First-principles data

- bare W(110), reaction Hf(NMe2)4 → C8H23HfN4* + H* (by C-H scission; Hf(NMe2)4 = tetrakis(dimethylamido)hafnium) at a full inhibitor layer of 1,3-dimethylimidazol-2-ylidene (bound by IMe → C5H7N2* + ½ H2; 3.4 per nm²), less one molecule per cell,, 1.48 nm² cell: r²SCAN+rVV10 reacting C-H distance at the transition state 1.50 Å, reacting H-W distance at the transition state 1.83 Å, reacting C-W distance at the transition state 2.51 Å
- bare Ru(0001), reaction Ru(tmm)(CO)3 → C7H5O3Ru* + H* (by C-H scission; Ru(tmm)(CO)3 = tricarbonyl(trimethylenemethane)ruthenium) at a full inhibitor layer of methanesulfonic acid (bound by MeSO3H → CH3SO3* + ½ H2; 5.7 per nm²), 1.57 nm² cell: r²SCAN+rVV10 (remark: an inhibitor lifts off the surface, over an unknown barrier; includes a rearrangement of the surface; the inhibitors move aside, over an unknown barrier) reacting C-H distance at the transition state 1.54 Å, reacting H-Ru distance at the transition state 1.96 Å, reacting C-Ru distance at the transition state 2.08 Å
- bare Co(0001), reaction Ru(EtCp)2 → C14H17Ru* + H* (by C-H scission; Ru(EtCp)2 = bis(ethylcyclopentadienyl)ruthenium) at a full inhibitor layer of bis(dimethylamino)dimethylsilane (bound by SiMe2(NMe2)2 → SiC6H17N2* + ½ H2; 0.7 per nm²), 1.47 nm² cell: r²SCAN+rVV10 (remark: the inhibitors move aside, over an unknown barrier) reacting C-H distance at the transition state 1.55 Å, reacting H-Co distance at the transition state 1.53 Å, reacting C-Co distance at the transition state 1.95 Å
- bare Mo(110) slab, reaction Ru(EtCp)2 → C14H17Ru* + H* (by C-H scission; Ru(EtCp)2 = bis(ethylcyclopentadienyl)ruthenium) at a full inhibitor layer of acetylacetone (enol) (bound by Hacac → C5H7O2* + ½ H2; 3.3 per nm²), less one molecule per cell,, supercell area of 1.54 nm²: r²SCAN+rVV10 (remark: an unconfirmed saddle) reacting C-H distance at the transition state 1.59 Å, reacting H-Mo distance at the transition state 1.97 Å, reacting C-Mo distance at the transition state 2.43 Å
- bare Cu(111), reaction HfCp(NMe2)3 → C11H22HfN3* + H* (by C-H scission; HfCp(NMe2)3 = (cyclopentadienyl)tris(dimethylamido)hafnium) at a full inhibitor layer of methanesulfonic acid (bound by MeSO3H → CH3SO3* + ½ H2; 5.4 per nm²), less one molecule per cell,, 1.48 nm² cell: r²SCAN+rVV10 (remark: an unconfirmed saddle; the inhibitors move aside, over an unknown barrier; the reference layer relaxed to a lower form) reacting C-H distance at the transition state 1.53 Å, reacting H-Cu distance at the transition state 2.13 Å, reacting C-Cu distance at the transition state 3.28 Å